{"formula": "a shorted capacitor of polar (Pca21) ZrO2 (111) between Ru(0001) electrodes", "case": "6 cation planes thick, hcp Ru strained to fit the film, abrupt single-domain model, polarization counted from cubic fluorite, with 1/2 O added and 1/2 H added for each outermost cation at its top interface, polarized away from the top interface", "xc": "r²SCAN+rVV10", "remark": "the same calculation in HSE06 missed its lab check", "electron barrier (interface that the polarization points away from) [eV]": 1.98, "electron barrier (interface that the polarization points toward) [eV]": 1.91, "hole barrier (interface that the polarization points away from) [eV]": 2.40, "hole barrier (interface that the polarization points toward) [eV]": 2.48}
{"formula": "tetragonal rutile stannic oxide", "case": "substitutional Mo on the Sn site, charge +1, spin 1/2, about D2h symmetry, nucleus: Sn with 6 O at 2.05 to 2.10 Å, 3.21 Å from the atom with the most spin, mean of 2 alike", "xc": "DFT-HSE06", "remark": "the isotropic part lacks core polarization", "isotropic ¹¹⁹Sn hyperfine coupling a [MHz]": -889, "axial ¹¹⁹Sn hyperfine coupling b (A∥ = a + 2b) [MHz]": -14.9}
{"formula": "amorphous InGaZnO4 with 6.9 OH per nm²", "case": "band of the Ga-O stretch of OH bonded to Ga (the lower in wavenumber of 2 such; one mode per cell) at the reacting site after the step O-H* + AlMe3 → O-AlMe2* + CH4, 1.2 nm² cell", "xc": "DFT-PBEsol", "remark": "not checked against measurements; one small patch, and a learned potential made the glass; the product may have lower forms", "infrared intensity (per cell, field normal to the surface) [km/mol]": 3.3}
{"formula": "bare tetragonal SrTiO3(001), SrO-ended", "case": "ordered monolayer of the phosphonic acid C4H11O3P (R-PO(OH)2 → RPO3H* + H*, R = butyl, H* on a surface anion), molecular coverage 3.3 nm⁻², 1 per periodic cell", "xc": "rev-vdW-DF2", "remark": "this kind of calculation missed its lab check; protons moved, so the layer isn't quite the equation's product", "monolayer thickness (from the uncoated surface's top atom to the molecules', not counting H) [Å]": 5.0}
{"formula": "Pt_Ru in a-Ru72B28", "case": "site average", "xc": "PBEsol on r²SCAN geometries", "remark": "not checked against measurements; a learned potential made the glass; sites were chosen for an easy hop of the host's atom", "barrier to hop into a neighbouring Ru vacancy [eV]": 0.57}
{"formula": "vitreous Hf2Si2O5N2", "case": "reaction Hf-O + H2 → Hf-H + H-O of one molecule with one Hf-O bond, for one typical 2.33 Å bond joining the target Hf (neighbors: 5 O, 2 N) to the leaving O (neighbors: 1 Si, 2 Hf, angles to this bond 87° and 108°)", "xc": "PBE0-D3(BJ) on r²SCAN+rVV10 geometries", "remark": "not checked against measurements; a learned potential made the glass; the search is unsure in glasses with a metal", "energy of the molecule beside the bond before it reacts (relative to the free gas and the empty glass) [eV]": 0.23}
{"formula": "single Pt atom adsorbed on Al(100)", "xc": "transition-state theory on PBEsol with r²SCAN+rVV10's prefactor", "remark": "the same calculation in r2SCAN+rVV10 missed its lab check on barriers; the adatom is partly embedded, or the surface buckles under it", "rate per path of hopping in the easiest direction (25 °C) [s⁻¹]": 1.5e-27, "rate per path of hopping in the easiest direction (100 °C) [s⁻¹]": 1.3e-19, "rate per path of hopping in the easiest direction (250 °C) [s⁻¹]": 1.3e-10, "rate per path of hopping in the easiest direction (400 °C) [s⁻¹]": 1.4e-05}
{"formula": "Si40O40N18C10H14 model of amorphous SiOCN with 11 at.% hydrogen", "case": "reaction Si-C + HCl → Si-Cl + H-C of one molecule with one Si-C bond, reacting bond Si–C, d = 2.03 Å, one site picked for a low TS, attacked Si: 1 O, 1 N, 2 C neighbours, leaving C: 4 Si neighbours at 99°, 115°, 116° to the bond", "xc": "PBE0-D3(BJ) on r²SCAN+rVV10 geometries", "remark": "the glass is a bond-switching model", "calculated gap of the cell at Γ (before the molecule comes) [eV]": 6.04, "calculated gap of the cell at Γ (with the molecule beside it, before it reacts) [eV]": 6.05, "calculated gap of the cell at Γ (in the product) [eV]": 6.03}